At the LDA level, tin incorporated on the zinc sublattice in stannite-type ZnCu₂GeSe₄ (on 1 of 4 sublattice sites) (remark: doubtful: it includes the strain energy of another functional's geometry) shows an energy of substitution of 1.65 eV.
At the HSE06 level, Si substituting for Al (next to 8 Al, 1 Mo, 1 Ti and 2 W) in TiWMoAl9 [Fmm2] (1 in 27) shows an energy of substitution of 0.74 eV.
At the vdW-DF2 level, niobium incorporated on the zirconium sublattice in In₉Zr₂ [P-3m1, trigonal] (on 1 of 6 sublattice sites) (remark: doubtful: it includes the strain energy of another functional's geometry) shows an energy of substitution of 1.06 eV.
According to PBEsol, sodium incorporated on the calcium sublattice in RuCaO₄ [I4₁/amd, tetragonal] (on 1 of 6 sublattice sites) has an energy of substitution of 3.42 eV.
According to optPBE-vdW, tellurium incorporated on the phosphorus sublattice (site 2 of 3) in AuPd₃La₂P₄ [C222, orthorhombic] (on 1 of 12 sublattice sites) (remark: doubtful: it includes the strain energy of another functional's geometry) has an energy of substitution of 1.22 eV.
According to MACE-MPA-0 (machine-learned potential), tantalum incorporated on the indium sublattice in CuAu-ordered InCuS₂ [P-4m2, tetragonal] (on 1 of 8 sublattice sites) has an energy of substitution of 0.32 eV.
According to r²SCAN+SOC, C substituting for B in Sc2Ni6B [Fm-3m] (1 in 4) (remark: doubtful: it includes the strain energy of another functional's geometry) has an energy of substitution of 1.05 eV.
At the rVV10 level, tellurium incorporated on the iodine sublattice in AuI [Cmme, orthorhombic] (on 1 of 16 sublattice sites) shows an energy of substitution of 1.14 eV.
At the LDA level, Ge substituting for As (6-fold site) in Zn4As2Se [Cmcm] (1 in 8) (remark: doubtful: it includes the strain energy of another functional's geometry) shows an energy of substitution of 1.16 eV.
At the PBEsol level, P substituting for N in antiferroelectric NaCN [Pmmn] (1 in 16) (remark: doubtful: the cell isn't fully relaxed) shows an energy of substitution of 3.05 eV.
According to r2SCAN, tin incorporated on the titanium sublattice (site 1 of 2) in Ti₂La₂SiO₉ [C2/m, monoclinic] (on 1 of 4 sublattice sites) has an energy of substitution of 5.17 eV.
According to PET-OMat-S (machine-learned potential), Sc substituting for Hf in Cs2Ag2HfSe4 [C222] (1 in 4) has an energy of substitution of 0.22 eV.
According to r2SCAN, scandium incorporated on the zinc sublattice in ilmenite SnZnO₃ (on 1 of 8 sublattice sites) has an energy of substitution of -4.18 eV.
At the r²SCAN-L level, gold incorporated on the titanium sublattice in Ti₂C [I4₁/amd, tetragonal] (on 1 of 16 sublattice sites) (remark: doubtful: it includes the strain energy of another functional's geometry) shows an energy of substitution of 2.68 eV.
At the PBEsol level, Sb substituting for Bi in La5Cu2Bi [I4/mcm] (1 in 4) shows an energy of substitution of -0.46 eV.
At the PET-OMat-S+D3(BJ) (machine-learned potential) level, chlorine incorporated on the germanium sublattice in pyrite-type GeN₂ [Pa-3, cubic] (on 1 of 8 sublattice sites) shows an energy of substitution of 6.81 eV.
At the r²SCAN+D3(BJ) level, tin incorporated on the zinc sublattice in Al₃ZnSc₂ [P6₃/mmc, hexagonal] (on 1 of 6 sublattice sites) shows an energy of substitution of 0.33 eV.
At the rVV10 level, yttrium incorporated on the zirconium sublattice in ZrHf₃S₇Te [P3m1, trigonal] (on 1 of 4 sublattice sites) shows an energy of substitution of -0.36 eV.
At the MS1 level, gold incorporated on the iridium sublattice in D019 Ir₃W (on 1 of 18 sublattice sites) (remark: doubtful: it includes the strain energy of another functional's geometry) shows an energy of substitution of 1.82 eV.
At the r2SCAN level, I substituting for Te (6-fold site) in Sb8Te3 [C2/m] (1 in 9) (remark: doubtful: it includes the strain energy of another functional's geometry) shows an energy of substitution of 0.26 eV.
At the HSE06 level, bromine incorporated on the sulfur sublattice in corundum-type In₂S₃ (on 1 of 18 sublattice sites) (remark: doubtful: it includes the strain energy of another functional's geometry) shows an energy of substitution of 0.60 eV.
At the PET-OMat-S (machine-learned potential) level, W substituting for Ti (next to 1 Rh and 12 Ti) in Ti5Rh [P4/mmm] (1 in 20) shows an energy of substitution of 0.11 eV.
According to PBEsol, zinc incorporated on the platinum sublattice in Ni₅PtCoFe [P4/mmm, tetragonal] (on 1 of 4 sublattice sites) has an energy of substitution of -0.30 eV.
According to PET-MAD-S 1.6 (machine-learned potential), lanthanum incorporated on the calcium sublattice in IrMg₃Ca₂ [P6₃/mmc, hexagonal] (on 1 of 12 sublattice sites) has an energy of substitution of -0.17 eV.